DFT results

orthorhombic Sr₂Si₅N₈ (Pmn2₁) by r2SCAN → percent a-axis strain at 1% volumetric strain 0.33, percent change in lattice parameter b per 1% change in volume 0.38, axial strain εc (%) at a volume strain of 1% 0.29
orthorhombic HfMnSi (Pnma) by r2SCAN → percent a-axis strain at 1% volumetric strain 0.33, percent change in lattice parameter b per 1% change in volume 0.30, axial strain εc (%) at a volume strain of 1% 0.37
hexagonal MnNiAs (P-62m) by r2SCAN → percent a-axis strain at 1% volumetric strain 0.31, axial strain εc (%) at a volume strain of 1% 0.38
tetragonal Zr₂Co (I4/mcm) by r2SCAN → percent a-axis strain at 1% volumetric strain 0.28, axial strain εc (%) at a volume strain of 1% 0.44
Zr3AlC (Cmcm) by r2SCAN → percent a-axis strain at 1% volumetric strain 0.29, percent change in lattice parameter b per 1% change in volume 0.42, axial strain εc (%) at a volume strain of 1% 0.29
hexagonal Sc₅Si₃ (P6₃/mcm) by r2SCAN → percent a-axis strain at 1% volumetric strain 0.28, axial strain εc (%) at a volume strain of 1% 0.45
tetragonal Ba₄Zr₃TiO₁₂ (I4mm) by r2SCAN → percent a-axis strain at 1% volumetric strain 0.29, axial strain εc (%) at a volume strain of 1% 0.43
GeAsSe (C2/m) by r2SCAN+rVV10 → percent a-axis strain at 1% volumetric strain 0.60, percent change in lattice parameter b per 1% change in volume 0.14, axial strain εc (%) at a volume strain of 1% 0.28